Calculated properties

ScNi4Si3 (P4/mmm) by r²SCAN -> ΔHf -0.64 eV atom⁻¹
BaB8 (Im-3m, #229) by r²SCAN -> ΔHf -0.30 eV atom⁻¹
Cr2Se2S (P-1) by r2SCAN+rVV10 -> ΔHf -0.90 eV atom⁻¹
Ba2GeO3 (P63, #173) by r²SCAN -> ΔHf -2.42 eV atom⁻¹
η-Mn3N2 (I4/mmm) by r2SCAN+rVV10 -> ΔHf -0.64 eV atom⁻¹ [observed: formation enthalpy -191.63 kJ/mol (298 K)]
P3O7 (Cc, #9) by r2SCAN+rVV10 -> ΔHf -2.09 eV atom⁻¹
Cd2Sc2O5 (C2/m, #12) by r²SCAN -> ΔHf -2.67 eV atom⁻¹
La2FeS4 (Pnma) by r2SCAN+rVV10 -> ΔHf -1.89 eV atom⁻¹